{"formula": "CuMgKTe₂", "sg": "P2/c, no. 13", "xc": "r2SCAN", "remark": "doubtful", "hole effective mass (harmonic mean over directions) [m_0]": 0.779}
{"formula": "CdMg3S4", "sg": "Pmm2", "xc": "PBEsol", "formation enthalpy [eV/atom]": -1.21}
{"formula": "Nb₃Co₂Ge₄", "sg": "C2/m, no. 12", "xc": "BEEF-vdW", "DOS within ~0.2 eV of EF [states/eV per atom]": 0.625, "spin polarisation near the Fermi level [%]": -8.34, "max. atomic spin moment ms [Bohr magnetons]": 0.454}
{"formula": "SnSeTe", "sg": "I2₁2₁2₁, no. 24", "xc": "vdW-DF3-opt1", "remark": "doubtful: it relaxed to a cell whose proportions differ from the given one's by over 8%", "cell volume per atom [Å3/atom]": 33.5}